Task: estimate the HSE06 hybrid DFT result for the point defect Zn_Zr in monoclinic zirconia [No. 14] (charge -1, spin 1/2, about C1 symmetry, nucleus: Zr with 7 O at 2.08 to 2.20 Å, 2.08 Å from the atom with the most spin) (remark: this charge is never the stable one).
Answer: e²qQ/h (⁹¹Zr) -36.7 MHz, EFG asymmetry parameter η 0.28, ∫(ρ↑ − ρ↓) dV over the atom's Voronoi cell -0.019 electrons, s-orbital spin population in the atom's PAW sphere -0.003 electrons, integrated p spin density inside the atomic PAW sphere -0.001 electrons and d contribution to the site's PAW-sphere spin magnetisation -0.014 electrons

Q: What does PBEsol on HSE06 geometries give for a nearest-neighbor V_O–La_Hf pair in HZO [No. 7] (polar orthorhombic phase, Hf and Zr in alternate (001) planes, charge 0, spin 1/2, on the O site with 2 Hf and 1 Zr at a mean 2.11 Å, about C1 symmetry, nucleus: Zr with 7 O at 2.04 to 2.27 Å, 3.53 Å from the atom with the most spin)?
A: The e²qQ/h (⁹¹Zr) is 21.3 MHz and the ∫(ρ↑ − ρ↓) dV over the atom's Voronoi cell is 0.010 electrons.